## RbCuMgF₆ (No. 74)
r²SCAN results
hole mass along the a-axis: 5.4 m_e

## Rb2AsHCl6 (Cm)
r2SCAN+rVV10 results
hole effective mass mh* at 11° from the (001) normal: 1.3 m_e
m* of holes at 11° from the a-axis: 2.6 m_e
b-axis hole effective mass: 7.0 m_e

## BaHfH₆ (No. 13)
r²SCAN results
m* of holes at 6° from the a-axis: 0.59 m_e
hole effective mass mh* at 6° from the (001) normal: 1.1 m_e
b-axis hole effective mass: 2.2 m_e

## Na₃PtSc₃O₈ (No. 166)
r²SCAN results
ab-plane hole mass: 1.9 m_e
mh* (∥ c): 13 m_e

## LiCd₂IO₆ (No. 148)
r²SCAN results
ab-plane hole mass: 2.6 m_e
mh* (∥ c): 3.1 m_e

## RbNiThS₃ (No. 63)
r2SCAN+rVV10 results
hole mass along the a-axis: 2.4 m_e
mh* (∥ c): 3.2 m_e

## Na4LiAt5 (R-3m)
r2SCAN+rVV10 results
ab-plane hole mass: 1.7 m_e
mh* (∥ c): 2.0 m_e

## C₁₄H₁₂B₂O₄ (No. 14)
r2SCAN+rVV10 results
hole effective mass mh* at 9° from the (001) normal: 0.76 m_e
b-axis hole effective mass: 4.5 m_e
m* of holes at 9° from the a-axis: 12 m_e

## Zn₃I₂Cl₄ (No. 115)
r2SCAN+rVV10 results
ab-plane hole mass: 0.60 m_e

## α-quartz-type GaAsO4 (P3121)
r²SCAN results
ab-plane hole mass: 15 m_e
mh* (∥ c): 9.7 m_e

## SrFeNpO₅ (No. 15)
r2SCAN+U results
hole mass 18° off [101]: 7.0 m_e
b-axis hole effective mass: 8.6 m_e
hole mass 8° off [10−1]: 23 m_e

## Li₄TlBr₅ (No. 156)
r2SCAN+rVV10 results
ab-plane hole mass: 4.8 m_e

## double perovskite La₂CoIrO₆
r2SCAN+U results
mh at 27° to the (100) plane normal: 5.3 m_e
b-axis hole effective mass: 6.2 m_e
effective mass of holes at 27° to the c-axis: 12 m_e

## NiTeS (No. 31)
r²SCAN results
b-axis hole effective mass: 0.37 m_e
hole mass along the a-axis: 0.77 m_e
mh* (∥ c): 0.99 m_e

## NaAsTeO₅ (No. 2)
r²SCAN results
effective hole mass along a direction 4 degrees from the crystallographic b axis: 0.89 m_e
m* of holes at 27° from the a-axis: 4.4 m_e
hole effective mass mh* at 10° from the (001) normal: 6.2 m_e

## GdCrF6 (R-3)
r2SCAN+U results
ab-plane hole mass: 24 m_e
mh* (∥ c): 17 m_e

## FrS₂AtO₈ (No. 12)
r²SCAN results
b-axis hole effective mass: 3.3 m_e
mh* (∥ c): 35 m_e
hole effective mass perpendicular to the bc plane: 43 m_e

## C₂₆H₃₄N₂O₄ (No. 2)
r2SCAN+rVV10 results
effective hole mass along a direction 18 degrees from the crystallographic b axis: 3.6 m_e
mh at 16° to the (100) plane normal: 7.7 m_e
hole effective mass mh* at 17° from the (001) normal: 31 m_e

## BaSe3 (P21212)
r2SCAN+rVV10 results
mh* (∥ c): 0.49 m_e
b-axis hole effective mass: 0.94 m_e
hole mass along the a-axis: 5.9 m_e

## YbIrF7 (P21)
r²SCAN results
effective mass of holes at 3° to the c-axis: 18 m_e
b-axis hole effective mass: 25 m_e

## Ho₇FeI₁₂ (No. 148)
r2SCAN+rVV10 results
ab-plane hole mass: 2.0 m_e
mh* (∥ c): 1.5 m_e

## Zn₂GeF₈ (No. 12)
r²SCAN results
mh* (∥ c): 1.1 m_e
hole mass along the a-axis: 24 m_e

## LuBi₂O₄Br (No. 123)
r²SCAN results
ab-plane hole mass: 1.1 m_e
mh* (∥ c): 0.94 m_e

## ZrTe2Br2 (C2/m)
r2SCAN+rVV10 results
hole mass 2° off [101]: 0.44 m_e
hole mass 6° off [10−1]: 1.1 m_e
b-axis hole effective mass: 16 m_e

## Cu₂FeGaO₄ (No. 164)
r2SCAN+U results
ab-plane hole mass: 3.5 m_e
mh* (∥ c): 9.9 m_e

## Gd₃InS₆ (No. 58)
r²SCAN results
b-axis hole effective mass: 1.1 m_e
mh* (∥ c): 2.1 m_e
hole mass along the a-axis: 2.6 m_e

## KNa2AgO2 (Pnnm)
r²SCAN results
mh* (∥ c): 3.7 m_e
hole mass along the a-axis: 7.8 m_e

## Na₂Cr₂SnSe₆ (No. 12)
r²SCAN results
b-axis hole effective mass: 0.63 m_e
hole mass along the a-axis: 0.76 m_e
out-of-plane hole effective mass (⊥ ab): 17 m_e

## C2H9Ag2N2S3Sb (Pc)
r2SCAN+rVV10 results
mh at 8° to the (100) plane normal: 2.1 m_e
effective mass of holes at 8° to the c-axis: 4.6 m_e

## K₂PmSmTe₄ (No. 10)
r2SCAN+rVV10 results
b-axis hole effective mass: 0.38 m_e
hole mass along the a-axis: 0.38 m_e
out-of-plane hole effective mass (⊥ ab): 2.0 m_e

## TlMg(SO₄)₂ (No. 148)
r²SCAN results
ab-plane hole mass: 4.0 m_e
mh* (∥ c): 33 m_e

## Sr₃CoPtO₆ (No. 15)
r2SCAN+U results
mh at 33° to the (100) plane normal: 1.1 m_e
b-axis hole effective mass: 3.9 m_e
effective mass of holes at 33° to the c-axis: 4.5 m_e